DFT results

scalar-relativistic r2SCAN run on two-atom system of uncharged Ne and Cs in free space, best candidate found for the electronic ground state finished: HOMO energy at 2 Å = -2.21 eV, HOMO energy at 2.2 Å = -2.21 eV, HOMO energy at 2.4 Å = -2.21 eV, HOMO energy at 2.6 Å = -2.22 eV, HOMO energy at 2.8 Å = -2.23 eV, HOMO energy at 3 Å = -2.24 eV
scalar-relativistic r2SCAN run on two-atom system of uncharged Li and Cd in free space, best candidate found for the electronic ground state finished: HOMO energy at 0.8 Å = -3.96 eV, HOMO energy at 0.9 Å = -3.69 eV, HOMO energy at 1 Å = -3.51 eV, HOMO energy at 1.1 Å = -3.38 eV, HOMO energy at 1.2 Å = -3.26 eV, HOMO energy at 1.3 Å = -3.15 eV
scalar-relativistic r2SCAN run on two-atom system of uncharged Fe and Y in free space, best candidate found for the electronic ground state finished: HOMO energy at 0.25 Å = -3.57 eV, HOMO energy at 0.3 Å = -4.36 eV, HOMO energy at 0.35 Å = -5.22 eV, HOMO energy at 0.4 Å = -4.97 eV, HOMO energy at 0.45 Å = -4.95 eV, HOMO energy at 0.5 Å = -3.94 eV
scalar-relativistic r2SCAN run on two-atom system of uncharged Cu and Ir in free space, best candidate found for the electronic ground state finished: HOMO energy at 0.35 Å = -5.58 eV, HOMO energy at 0.4 Å = -5.47 eV, HOMO energy at 0.45 Å = -5.42 eV, HOMO energy at 0.5 Å = -5.28 eV, HOMO energy at 0.6 Å = -5.70 eV, HOMO energy at 0.7 Å = -5.15 eV